DFT results

Cu in Fm-3m, Mn impurity on the (100) surface, unreconstructed vicinal (9 -1 1) surface, steps along [011], terrace width 11.4 Å, one Mn per 7.6 Å of step length, Mn substituting for a surface-layer Cu atom at the foot of the step / PBEsol (remark: converged only to about 0.04 eV) / change in work function (Φ − Φ_clean) 0.03 eV